crystal; system; method; remark; result
P21/c-ZrO₂; lattice-matched to the polar phase's (111) plane under 0% biaxial strain, in its own preferred orientation by energy; LDA; "not checked against measurements; the monoclinic phase is strongly distorted"; "mean strain-clamped static permittivity, electronic plus ionic 25.1; clamped out-of-plane static permittivity, long axis ≈55° and twofold axis ≈55° from the film normal, normal within its acute angle 22.7; average high-frequency dielectric constant ε∞ 5.29; smallest principal value of εr^S (static) 17.4; middle principal static relative permittivity at fixed strain 23.9; highest principal static k value at fixed strain 34.1"
rutile TiO₂ with 1 Ti replaced by Ta and 1 O by N in a supercell of 8 formula units; lowest-energy configuration found, relaxed at zero stress, space group Cm, ideal rutile axes a ≤ b, single domain, clamped, 0 K; LDA; "the same calculation in r2SCAN+rVV10 missed its lab check; undoped rutile TiO2 comes out much too soft"; "avg. static dielectric constant κ 135; static dielectric tensor component εaa 123; b-axis static k value 123; zero-frequency relative permittivity for E ∥ c 160"
(001) SrTiO₃/BaZrO₃ perovskite SL; 3 and 1 cation planes in turn, stress-free, space group Pc, pseudocubic axes a ≤ b, single domain at 0 K and fixed strain; r2SCAN+rVV10 with PBEsol's Born charges and ε∞; "this method missed its lab check; the cell is polar, so this may be a frozen ferroelectric's response; omits the quantum motion that keeps real SrTiO3 non-polar"; "avg. static dielectric constant κ 61.4; out-of-plane εs 82.1; static dielectric tensor component εaa 51.0; b-axis static k value 51.0; zero-frequency relative permittivity for E ∥ c 82.1"
perovskite SrTiO3 with 6 La for Sr and 6 Al for Ti in 8 formula units; one quasi-random cell, stress-free, space group Ama2, pseudocubic axes a ≤ b ≤ c, single domain at 0 K and fixed strain; r2SCAN+rVV10 with PBEsol's Born charges and ε∞; "this method missed its lab check; omits the quantum motion that keeps real SrTiO3 non-polar"; "avg. static dielectric constant κ 30.4; static dielectric tensor component εaa 34.4; b-axis static k value 28.5; zero-frequency relative permittivity for E ∥ c 28.5"
rock-salt MgO; (111) film at -1% biaxial strain, space group R-3m, pseudocubic axes a ≤ b ≤ c, single domain at 0 K and fixed strain; r2SCAN+rVV10 with PBEsol's Born charges and ε∞; "not checked against measurements; r2SCAN+rVV10 misses the rise in permittivity seen in real (Be,Mg)O films"; "avg. static dielectric constant κ 9.02; zero-frequency dielectric constant for E ⊥ film plane 9.04; static dielectric tensor component εaa 9.02; b-axis static k value 9.02; zero-frequency relative permittivity for E ∥ c 9.02"
polar orthorhombic (Pca21) ZrO2 with In on 6.25% of the cation sites and compensating vacancies on 1.56% of the O sites; (111) film at 0% biaxial strain, one quasi-random Zr30In2O63 cell; PBEsol; not checked against measurements; "mean strain-clamped static permittivity, electronic plus ionic 26.0; out-of-plane static relative permittivity of the film, strain-clamped 25.7; average high-frequency dielectric constant ε∞ 5.46; static k value along the long a-axis at fixed strain 22.1; ε22^S (static) 27.7; εc at fixed strain (static, polar axis) 28.1"
HfO₂ in space group Pca2₁ (No. 29); (101)-oriented film, -1% biaxial strain; LDA; not checked against measurements; "mean strain-clamped static permittivity, electronic plus ionic 20.5; out-of-plane static relative permittivity of the film, strain-clamped 20.1; average high-frequency dielectric constant ε∞ 5.17; static k value along the long a-axis at fixed strain 18.7; ε22^S (static) 22.3; εc at fixed strain (static, polar axis) 20.6"
Hf₀.₅Zr₀.₅O₂:Mg (3.12 cat%) in the monoclinic P21/c phase with compensating V_O on 1.56% of sites; on a (111) polar-phase template at -1% epitaxial strain, in its own energetically favored orientation, one Zr₁₆Hf₁₅MgO₆₃ quasirandom configuration; PBEsol; "not checked against measurements; the monoclinic phase is strongly distorted"; "mean strain-clamped static permittivity, electronic plus ionic 23.5; clamped out-of-plane static permittivity, long axis ≈55° and twofold axis ≈55° from the film normal, normal within its acute angle 21.7; average high-frequency dielectric constant ε∞ 5.05; smallest principal value of εr^S (static) 16.9; middle principal static relative permittivity at fixed strain 22.5; highest principal static k value at fixed strain 31.0"
P42/nmc Hf₀.₅Zr₀.₅O₂ containing 6.25 cation% Ge and non-compensating O vacancies on 3.12% of the O sublattice; cell and ions relaxed to zero stress, single Hf₁₅Zr₁₅Ge₂O₆₂ SQS cell; PBEsol; "the same calculation in r2SCAN+rVV10 missed its lab check; the cell is held, and may deform if free"; "mean strain-clamped static permittivity, electronic plus ionic 40.5; smallest principal value of εr^S (static) 20.9; middle principal static relative permittivity at fixed strain 46.9; highest principal static k value at fixed strain 53.7"
HfO₂:Y (6.25 cat%) in the monoclinic P21/c phase with compensating V_O on 1.56% of sites; on a (111) polar-phase template at +3% epitaxial strain, in its own energetically favored orientation, one Hf₃₀Y₂O₆₃ quasirandom configuration; LDA; not checked against measurements; "mean strain-clamped static permittivity, electronic plus ionic 18.5; static κ normal to the film at fixed strain, with the long axis about 55° and the 2-fold axis about 55° off the film normal and the normal in the obtuse angle 18.4; average high-frequency dielectric constant ε∞ 5.04; smallest principal value of εr^S (static) 15.3; middle principal static relative permittivity at fixed strain 19.2; highest principal static k value at fixed strain 20.9"
polar orthorhombic (Pca21) ZrO2 with Y on 12.5% of the cation sites and W on 6.25% of the cation sites; stress-free, one quasi-random Zr26Y4W2O64 cell; r2SCAN; -; "mean strain-clamped static permittivity, electronic plus ionic 27.3; static k value along the long a-axis at fixed strain 21.9; ε22^S (static) 30.5; εc at fixed strain (static, polar axis) 29.4"
polar orthorhombic (Pca21) Hf₀.₅Zr₀.₅O₂ with Al on 6.25% of the cation sites and compensating vacancies on 1.56% of the O sites; (001) growth plane, -2% biaxial strain, disorder represented by a single quasi-random Hf₁₅Zr₁₅Al₂O₆₃ supercell; PBEsol; not checked against measurements; "mean strain-clamped static permittivity, electronic plus ionic 24.4; out-of-plane static relative permittivity of the film, strain-clamped 28.4; average high-frequency dielectric constant ε∞ 5.23; static k value along the long a-axis at fixed strain 20.4; ε22^S (static) 24.3; εc at fixed strain (static, polar axis) 28.4"
ZrO₂:Al (6.25 cat%) in the monoclinic P21/c phase with compensating V_O on 1.56% of sites; on a (001) polar-phase template at +1% epitaxial strain, in its own energetically favored orientation, one Zr₃₀Al₂O₆₃ quasirandom configuration; LDA; not checked against measurements; "mean strain-clamped static permittivity, electronic plus ionic 18.6; strain-clamped static permittivity along the film normal, with both the long axis and the twofold axis in the plane of the film 21.4; average high-frequency dielectric constant ε∞ 5.15; smallest principal value of εr^S (static) 15.7; middle principal static relative permittivity at fixed strain 18.6; highest principal static k value at fixed strain 21.4"
polar orthorhombic (Pca21) HfO₂ with Gd on 6.25% of the cation sites and compensating vacancies on 1.56% of the O sites; (001) growth plane, 0% biaxial strain, disorder represented by a single quasi-random Hf₃₀Gd₂O₆₃ supercell; r2SCAN+rVV10; not checked against measurements; "mean strain-clamped static permittivity, electronic plus ionic 21.2; out-of-plane static relative permittivity of the film, strain-clamped 22.3; average high-frequency dielectric constant ε∞ 4.69; static k value along the long a-axis at fixed strain 18.8; ε22^S (static) 22.5; εc at fixed strain (static, polar axis) 22.3"
rutile cell of 16 TiO₂ formula units in which 1 Al and 1 Ta occupy Ti sites; lowest arrangement found, stress-free, space group Fmmm, the ideal rutile cell's axes a ≤ b, single domain at 0 K and fixed strain; PBEsol; "the same calculation in r2SCAN+rVV10 missed its lab check; functionals disagree over twofold along one direction; undoped rutile TiO2 comes out much too soft"; "avg. static dielectric constant κ 423; static dielectric tensor component εaa 348; b-axis static k value 348; zero-frequency relative permittivity for E ∥ c 570"
polar Pca2₁ phase of ZrO₂ with 3.12 cat.% Ta and N on 1.56% of anion sites; cell and ions relaxed to zero stress, single Zr₃₁TaO₆₃N SQS cell; r2SCAN+rVV10; -; "mean strain-clamped static permittivity, electronic plus ionic 25.4; static k value along the long a-axis at fixed strain 21.5; ε22^S (static) 27.2; εc at fixed strain (static, polar axis) 27.4"
tetragonal (P42/nmc) Hf₀.₅Zr₀.₅O₂ doped with 12.5 at.% Te (cation basis); cell and ions relaxed to zero stress, single Hf₁₄Zr₁₄Te₄O₆₄ SQS cell; LDA; "the same calculation in r2SCAN+rVV10 missed its lab check; the tetragonal cell is distorted, and is tetragonal only on average; the cell is held, and may deform if free; functionals disagree widely"; "mean strain-clamped static permittivity, electronic plus ionic 38.9; smallest principal value of εr^S (static) 29.1; middle principal static relative permittivity at fixed strain 40.8; highest principal static k value at fixed strain 46.9"
Hf₀.₅Zr₀.₅O₂ in space group Pca2₁ (No. 29); (001) growth plane, -3% biaxial strain, disorder represented by a single quasi-random Hf₁₆Zr₁₆O₆₄ supercell; r2SCAN+rVV10; not checked against measurements; "mean strain-clamped static permittivity, electronic plus ionic 20.8; out-of-plane static relative permittivity of the film, strain-clamped 22.8; average high-frequency dielectric constant ε∞ 4.92; static k value along the long a-axis at fixed strain 18.2; ε22^S (static) 21.5; εc at fixed strain (static, polar axis) 22.8"
tetragonal (P42/nmc) Hf0.5Zr0.5O2 with Sn on 6.25% of the cation sites and uncompensated vacancies on 3.12% of the O sites; stress-free, one quasi-random Hf15Zr15Sn2O62 cell; r2SCAN+rVV10; this method missed its lab check; "mean strain-clamped static permittivity, electronic plus ionic 43.3; smallest principal value of εr^S (static) 19.4; middle principal static relative permittivity at fixed strain 50.4; highest principal static k value at fixed strain 60.0"
HfO₂:Sc (6.25 cat%) in the monoclinic P21/c phase with compensating V_O on 1.56% of sites; on a (111) polar-phase template at -3% epitaxial strain, in its own energetically favored orientation, one Hf₃₀Sc₂O₆₃ quasirandom configuration; PBEsol; "not checked against measurements; the monoclinic phase is strongly distorted"; "mean strain-clamped static permittivity, electronic plus ionic 19.8; clamped out-of-plane static permittivity, long axis ≈55° and twofold axis ≈55° from the film normal, normal within its acute angle 19.1; average high-frequency dielectric constant ε∞ 4.92; smallest principal value of εr^S (static) 15.7; middle principal static relative permittivity at fixed strain 19.3; highest principal static k value at fixed strain 24.4"
tetragonal (P42/nmc) Hf0.25Zr0.75O2 with uncompensated vacancies on 1.56% of the O sites; stress-free, one quasi-random Zr24Hf8O63 cell; HSE06; the same calculation in r2SCAN+rVV10 missed its lab check; "mean strain-clamped static permittivity, electronic plus ionic 56.2; smallest principal value of εr^S (static) 18.2; middle principal static relative permittivity at fixed strain 73.9; highest principal static k value at fixed strain 76.5"
rutile TiO₂ with 1 Ti replaced by Al and 1 O by F in a supercell of 8 formula units; lowest-energy configuration found, (110) film under +2% biaxial strain, space group P1, ideal rutile axes with a ≤ b, single domain, constant strain, 0 K; LDA; "the same calculation in r2SCAN+rVV10 missed its lab check; the cell is polar, so this may be a frozen ferroelectric's response; undoped rutile TiO2 comes out much too soft"; "avg. static dielectric constant κ 176; zero-frequency dielectric constant for E ⊥ film plane 71.7; static dielectric tensor component εaa 176; b-axis static k value 166; zero-frequency relative permittivity for E ∥ c 185"
TiO₂ (rutile); (001)-oriented film under -3% biaxial strain, space group P42/mnm, axes of the ideal rutile cell with a ≤ b, single domain, 0 K, constant strain; r2SCAN+rVV10 with PBEsol's Born charges and ε∞; "this method missed its lab check; undoped rutile TiO2 comes out much too soft"; "avg. static dielectric constant κ 183; zero-frequency dielectric constant for E ⊥ film plane 239; static dielectric tensor component εaa 155; b-axis static k value 155; zero-frequency relative permittivity for E ∥ c 239"
tetragonal P42/nmc ZrO₂ with Dy substituting 12.5% of the cation sites and charge-compensating vacancies on 3.12% of the O sites; cell and ions relaxed to zero stress, single Zr₂₈Dy₄O₆₂ SQS cell; HSE06; "the same calculation in r2SCAN+rVV10 missed its lab check; the tetragonal cell is distorted, and is tetragonal only on average"; "mean strain-clamped static permittivity, electronic plus ionic 34.1; smallest principal value of εr^S (static) 30.3; middle principal static relative permittivity at fixed strain 33.7; highest principal static k value at fixed strain 38.2"
NaCl-type MgO; (111) film clamped to the lattice of NbN, space group R-3m, pseudocubic axes a ≤ b ≤ c, single domain at 0 K and fixed strain; LDA; "not checked against measurements; r2SCAN+rVV10 misses the rise in permittivity seen in real (Be,Mg)O films"; "avg. static dielectric constant κ 12.3; zero-frequency dielectric constant for E ⊥ film plane 12.0; static dielectric tensor component εaa 12.3; b-axis static k value 12.3; zero-frequency relative permittivity for E ∥ c 12.3"
ZrO₂:Ga (12.5 cat%) in the monoclinic P21/c phase with compensating V_O on 3.12% of sites; on a (111) polar-phase template at -2% epitaxial strain, in its own energetically favored orientation, one Zr₂₈Ga₄O₆₂ quasirandom configuration; PBEsol; "not checked against measurements; the monoclinic phase is strongly distorted"; "mean strain-clamped static permittivity, electronic plus ionic 22.5; clamped out-of-plane static permittivity, long axis ≈55° and twofold axis ≈55° from the film normal, normal within its acute angle 21.5; average high-frequency dielectric constant ε∞ 5.13; smallest principal value of εr^S (static) 17.2; middle principal static relative permittivity at fixed strain 22.2; highest principal static k value at fixed strain 28.1"
tetragonal (P42/nmc) HfO2 with Ta on 12.5% of the cation sites and compensating vacancies on 3.12% of the cation sites; stress-free, one quasi-random Hf27Ta4O64 cell; r2SCAN; "the same calculation in r2SCAN+rVV10 missed its lab check; the tetragonal cell is distorted, and is tetragonal only on average; linear only in small fields"; "mean strain-clamped static permittivity, electronic plus ionic 50.3; smallest principal value of εr^S (static) 21.7; middle principal static relative permittivity at fixed strain 41.9; highest principal static k value at fixed strain 87.4"
polar orthorhombic (Pca21) HfO₂ with In on 6.25% of the cation sites and compensating vacancies on 1.56% of the O sites; (001) growth plane, +2% biaxial strain, disorder represented by a single quasi-random Hf₃₀In₂O₆₃ supercell; PBEsol; not checked against measurements; "mean strain-clamped static permittivity, electronic plus ionic 24.4; out-of-plane static relative permittivity of the film, strain-clamped 24.6; average high-frequency dielectric constant ε∞ 5.10; static k value along the long a-axis at fixed strain 20.9; ε22^S (static) 27.6; εc at fixed strain (static, polar axis) 24.6"
tetragonal (P42/nmc) HfO2 with Mg on 6.25% of the cation sites and compensating vacancies on 3.12% of the O sites; stress-free, one quasi-random Hf30Mg2O62 cell; r2SCAN; "the same calculation in r2SCAN+rVV10 missed its lab check; the tetragonal cell is distorted, and is tetragonal only on average"; "mean strain-clamped static permittivity, electronic plus ionic 40.0; smallest principal value of εr^S (static) 19.3; middle principal static relative permittivity at fixed strain 32.5; highest principal static k value at fixed strain 68.2"
Ruddlesden-Popper Sr2TiO4; (001) film at -1% biaxial strain, space group I4/mmm, the ideal Ruddlesden-Popper cell's axes a ≤ b, single domain at 0 K and fixed strain; r2SCAN+rVV10 with PBEsol's Born charges and ε∞; this method missed its lab check; "avg. static dielectric constant κ 40.8; zero-frequency dielectric constant for E ⊥ film plane 20.1; static dielectric tensor component εaa 51.2; b-axis static k value 51.2; zero-frequency relative permittivity for E ∥ c 20.1"
tetragonal (P42/nmc) HfO2 with Ba on 3.12% of the cation sites and compensating vacancies on 1.56% of the O sites; clamped to the polar phase's (001) plane at +1% biaxial strain, in its own lowest orientation, one quasi-random Hf31BaO63 cell; LDA; "the same calculation in r2SCAN+rVV10 missed its lab check; the tetragonal cell is distorted, and is tetragonal only on average"; "mean strain-clamped static permittivity, electronic plus ionic 32.2; static κ normal to the film at fixed strain, in-plane fourfold axis 34.4; smallest principal value of εr^S (static) 24.8; middle principal static relative permittivity at fixed strain 32.2; highest principal static k value at fixed strain 39.6"
perovskite-structured BaZrO₃; (110) film at -2% biaxial strain, space group Imma, pseudocubic axes a ≤ b, single domain at 0 K and fixed strain; LDA; not checked against measurements; "avg. static dielectric constant κ 40.8; zero-frequency dielectric constant for E ⊥ film plane 40.9; static dielectric tensor component εaa 43.8; b-axis static k value 44.4; zero-frequency relative permittivity for E ∥ c 34.1"